First-principles data

| Formula | System | Functional | Remark | Arithmetic mean of the ²H C_Q magnitudes at 36 sites [MHz] | Smallest ²H NMR quadrupolar coupling magnitude C_Q in a set of 36 sites [MHz] | max. absolute ²H QCC (C_Q, 36 sites) [MHz] | Standard deviation (1σ) of the magnitude of the ²H quadrupolar coupling constant C_Q over 36 sites [MHz] | Mean magnitude of the ²H quadrupolar coupling constant C_Q over the 7 sites whose O is bonded to 2 In and 1 Zn [MHz] |
|---|---|---|---|---|---|---|---|---|
| non-crystalline InGaZnO4 formed by cooling at 270 kelvin per picosecond | hydroxyl's H at interstitial H (charge +1) | DFT (r2SCAN) | such values missed their lab check, which had only other elements; a learned potential made the glass; some sites include a lasting rearrangement of the glass | 0.248 | 0.130 | 0.306 | 0.047 | 0.256 |